DFT results

Calculations on KCuTe (space group P-6m2, hexagonal) with GGA-PBEsol yield a formation energy from the elements of -0.55 eV/atom.
With SCAN+rVV10, we obtain for Ca2MgNAs (space group P4/mmm) a formation energy from the elements of -1.18 eV/atom.